Calculated properties

crystal	space group	case	method	remark	result
Mg2(BO3)F	Pnma	(110) surface, ending in half a plane of O2F2 over Mg, from the bulk band edges	HSE06	-	conduction band minimum below the vacuum level 0.51 eV
HfZr3Ga2	Fmm2, No. 42	(001)-oriented surface, outermost layer 2 Zr, subsurface Hf	r2SCAN	-	work function 3.30 eV
ZnSiSb2	I-42d	O on Sb's site, in the growth that favours it most	r2SCAN+rVV10 with HSE06 band edges	further charges may be stable	E_form (EF at midgap) 2.80 eV
Zn2SnSiP4	I-4, No. 82	self-localized electron	r2SCAN	no self-trapped carrier was found	trapping energy 0.00 eV
Zn2Ge2AsP3	C2, No. 5	O dopant on an As site	r2SCAN with HSE06 band edges	further charges may be stable	(1+/1-) CTL above the VBM 0.77 eV; (1+/1-) CTL below the CBM 1.03 eV
Ca2BN2F	Pnma, No. 62	(100)-oriented surface, outermost layer Ca, subsurface F, from the bulk band edges	HSE06	-	conduction band minimum below the vacuum level -0.51 eV
zinc-blende gallium(III) arsenide	-	Zr interstitial migration, 2+ charge state, unpaired electrons: 2	HSE06	The search reached its limit of time before it had tried every likely hop, so a lower path is likelier than usual; If the spin changes on the way, to 0 unpaired electrons, the barrier in r2SCAN could be as low as 1.20 eV; If the spin changes on the way, to 0 unpaired electrons, the barrier in HSE06 could be as low as 1.32 eV	migration energy for three-dimensional diffusion 1.93 eV
HZO (HfZrO4)	Pc, No. 7	W dopant on a Hf site next to an Y dopant on a Hf site, ordered alloy phase	HSE06	some electrons of W_Hf–Y_Hf(-4) may be the host's own	(2-/4-) CTL above the VBM 5.09 eV; (2-/4-) CTL below the CBM 0.50 eV